At the rev-vdW-DF2 on r2SCAN+rVV10 geometries level, one Cs atom on free-standing monolayer 1T-HfS2 with two S vacancies, one in each face and as close as they can be (remark: the same calculation in r2SCAN+rVV10 missed its lab check) shows an E_bind at the most favourable binding site, free-atom reference, positive when bound of 2.66 eV, an energy at the penetration transition state, referenced to the free atom of 0.80 eV, an energy change from an adatom on the pristine sheet to the most stable site of 0.19 eV and an energy at the top of the pass-through path measured from the adatom state on the pristine monolayer of 3.64 eV.
According to HISS, a Si dangling bond (backed by three O) with B in place of the Si near the interface of SiO2 on Si(001) (model 2) (2.6 Å into the amorphous SiO2 from interface 1) (remark: one site in one model; shallow levels aren't counted) has a stable charge state throughout the Si band gap of 0.00 e.
At the rev-vdW-DF2 level, the band of the S-H stretch of SH bonded to Ge (one mode per cell) on SH/H-terminated Ge(100)-(2×1) (one of each per dimer, all SH on the same side of the dimer row) (1.3 nm² cell) shows an average length of the stretching bonds of 1.359 Å.
At the HSE06 level, an O-for-As substitution (O_{As}) in tetragonal ordered AlSb0.5As0.5 in P-4m2, No. 115 (an ordered alloy) shows a d_min(O–Al), q = +1 of 1.90 Å, a distance of the O atom from the lattice site, charge +1 of 0.65 Å, a d_min(O–Al), q = -1 of 1.85 Å and a distance of the O atom from the lattice site, charge -1 of 0.91 Å.
According to HSE06 ΔSCF, an O atom (bonded to 2 Si at 1.61 to 1.64 Å with an angle of 141°; 4.1 Å from the defect's centre; 0.8 Å into the amorphous SiO2 from the Si0.75Ge0.25/SiO2 interface at the channel's lower face) at a Si dangling bond (backed by two Ge and one Si) with added Cl (charge 0; 0.1 Å into the Si0.75Ge0.25 from the Si0.75Ge0.25/SiO2 interface at the channel's lower face) in a stack of Si0.75Ge0.25(001) channel strained to Si with HfO2/SiO2 as gate dielectric (remark: atoms' shifts narrowly missed their lab check; one small model of the interface; the alloy is an ordered stand-in) has a ΔE_B(O 1s) relative to the average inside the defect-free amorphous SiO2 on the upper channel surface of -0.63 eV.
According to PBEsol on r2SCAN+rVV10 geometries, a freestanding ZrO2 membrane with (101) faces and 6 cation layers, derived from the tetragonal P42/nmc polymorph (indexed on a 3.6 × 3.6 × 5.2 Å cell, 1×2 cell, bare, doped with 2 La for Zr and 1 O vacancy per 91 Å² cell, dopants in the second cation layer) (remark: not checked against measurements) has a ΔE_sol(La) (hex. La2O3 in, monoclinic ZrO2 out) of -0.457 eV per La and an E_vac offset change vs. undoped film (dopant-side face − far face) of -0.78 eV.
According to RPBE//r2SCAN+rVV10, the ligand transfer F* + BCl3 → Cl* + BFCl2, which hands Cl to a top Ga atom (originally bonded to 5 F; already with 2 Cl in place of as many F) on 5-fold site on the GaF3(01-12) surface (2.01 nm² cell) (remark: r2SCAN+rVV10 missed its lab check on barriers; a higher saddle may lie on the way; other bonds change too) has an activation energy from the adsorbed state of 1.26 eV and an overall barrier including desorption (largest rise from any state to a later one) of 1.34 eV.
According to transition-state theory with Eckart tunneling on ωB97M-V//ωB97X-D3(BJ), the gas-phase abstraction Pt(CH3)2(CO)2 + CH3 → Pt(CH2)(CH3)(CO)2 + CH4 (remark: not checked against measurements) has a log₁₀[k_∞(100 °C)/(cm³ molec⁻¹ s⁻¹)] of -19.0, a log₁₀[k_∞(200 °C)/(cm³ molec⁻¹ s⁻¹)] of -17.9, a log₁₀[k_∞(300 °C)/(cm³ molec⁻¹ s⁻¹)] of -17.1 and a log₁₀[k_∞(400 °C)/(cm³ molec⁻¹ s⁻¹)] of -16.5.
At the r2SCAN level, a Ga atom (with a share of the trapped electrons; neighbours O at 1.85, 1.90 and 2.00 Å; nearest metal In at 2.61 Å; 2.61 Å from the defect) at interstitial H (charge -1; as a hydroxyl; nearest metals Ga at 2.3 Å, Ga at 2.4 Å, Ga at 2.6 Å, Ga at 2.7 Å and Ga at 2.8 Å) in In-Ga-Zn oxide (amorphous, 1:4:1 metal atomic ratio) (remark: not checked against measurements; a learned potential made the glass; metals trap two of the electrons, and in HSE06 such forms are almost never as stable as charge +1; includes a lasting rearrangement of the glass; without the cell's charged background, about 0.2 eV higher per unit of positive charge; with the core hole its sign may differ) shows a Ga 1s binding energy shift in the initial-state approximation, relative to the Ga mean in the pristine film of 0.04 eV and a defect-induced initial-state shift in the Ga 1s binding energy of the same atom of -0.20 eV.
According to PBEsol on HSE06 geometries, an Al-for-Si substitution next to a F-for-O substitution (Al_{Si}–F_{O}) in sinoite (Si2N2O) (charge -1, spin 1/2, about C1 symmetry, nucleus: Si with 3 N at 1.75 to 1.78 Å and 1 F at 1.93 Å, with the most spin) (remark: this charge is never the stable one) has an integrated spin magnetization in the atom's Voronoi volume of 0.409 electrons.
According to rev-vdW-DF2, the band of the twist of NH2 bonded to two Hf (mixed with the wag of NH2 bonded to two Hf; one mode per cell) at the reacting site before the step N-H* + SiMe3(NMe2) → N-SiMe3* + HNMe2 on aminated monoclinic HfO2(001) with 3.8 bridging NH2 and 3.8 bridging OH per nm² (1.1 nm² cell) (remark: not checked against measurements; less sure, as it couples to atoms that were held) has an I_IR per cell (E ⊥ surface) of 0.2 km/mol.
According to r2SCAN, substitutional Cu on the Si site at the interstitial-type Frank partial dislocation in cubic Si in Fd-3m, No. 227 (Burgers vector 1/3⟨111⟩, line along ⟨110⟩, fault plane (111), core structure: 5/7 ring, with every atom fourfold, one defect per 15.4 Å of line) (remark: this method missed its lab check) has a defect–dislocation interaction energy, attraction counted as positive, Fermi energy 0.16 eV above the valence band edge of 1.97 eV and a defect–dislocation interaction energy, attraction counted as positive, Fermi energy 0.42 eV above the valence band edge of 2.12 eV.
According to r2SCAN-D4//ωB97X-D3(BJ), the gas-phase dissociative electron attachment e⁻ + Nb(SiMe3)Cl4 → NbCl4⁻ + SiMe3 (remark: not checked against measurements) has a thermochemical reaction threshold ΔE(0 K) of -0.88 eV.
According to LAK with a full core hole on r2SCAN geometries, an O atom (neighbours In at 2.01 Å (which has 4 O), Zn at 2.01 Å (4 O), Zn at 2.12 Å (4 O), Zn at 2.27 Å (4 O); 2.29 Å from the defect) at an O vacancy (charge 0; the missing O was bonded to 1 In and 3 Zn; nearest metals Zn at 1.7 Å, Zn at 1.9 Å, Zn at 2.0 Å, In at 2.6 Å and Zn at 3.1 Å) in amorphous In-Zn oxide (In:Zn = 1:5) (1 eV broadening, energy scale calibrated to ZnO's measured peak) (remark: not checked against measurements; a learned potential made the glass; it may ionize in a larger cell) has an O K-edge absorption cross section at the 1st of 4 peaks of 0.48 Mb, a maximum cross-section σ_max of O K-edge absorption peak 2 of 4 of 0.84 Mb, an O K-edge XANES peak cross-section (peak 3 of 4) of 0.65 Mb and a σ_peak (O K-edge, peak 4 of 4) of 0.64 Mb.
According to PBEsol on r2SCAN geometries, an added Sc atom in hydrogenated amorphous silicon carbide with 42% H (SiC:H) (mean over cells' lowest sites) (remark: not checked against measurements; the glass is a bond-switching model; charge or spin leaves the guest in some cells) has a (1+/0) charge transition level above the VBM of 1.19 eV.
At the rev-vdW-DF2 level, CH3NCH* → CH3NC* + H* on Ni(111) shows a C-H separation at the saddle point for the dissociating bond of 1.55 Å, a magnitude of the TS imaginary frequency with the slab atoms held fixed of 724 cm^-1, a Bader charge on the adsorbate in the transition state (net) of -0.41 e and a zero-point energy correction to the forward activation energy of -0.16 eV.